Calculated properties

orthorhombic Cd2 Lu1 Pt1 [Cmcm] was studied in PET-OMat-S (machine-learned potential), where its volume equals 22 Å³/atom.

Within mBEEF, monoclinic Au6 Fe2 Li1 [C2/m] (constrained to the Fe2Au6Cu lattice) is found to have a net moment of 0.8 μB/atom.

tetragonal Co1 Hf5 Zn4 [P4/mmm] was studied in PBEsol, where its computed band gap equals 0.0 eV.

Within r²SCAN, orthorhombic S1 Se1 Sn1 [I212121] is found to have a lattice constant a of 5.922 Å, a lattice constant b of 6.101 Å, a lattice constant c of 10.20 Å, a density of 4.143 g/cm³ and a mean distance to the nearest neighbour of 2.459 Å.

Cd4S3Te [Cmmm] was studied in r²SCAN, where its density equals 6.269 g/cm³, its mean distance to the nearest neighbour equals 2.769 Å, its lattice constant a equals 7.978 Å, its lattice constant b equals 11.26 Å, its lattice constant c equals 3.973 Å and its mean distance from the Cd site to its 6 nearest neighbours equals 2.816 Å.

post-aragonite calcium carbonate [Pmmn] (under 6 GPa) was studied in DD-RSH-CAM, where its computed band gap equals 8.7 eV.

trigonal O4 Si1 Sn1 [P312] (biaxial ε∥ = +1.5%, (0001) plane) was studied in PBEsol0, where its computed smallest direct gap equals 4.541 eV.

Within PBEsol, trigonal Ag1 Al6 Cu2 Ni1 [P3m1] is found to have an energy of formation of -0.2 eV/atom.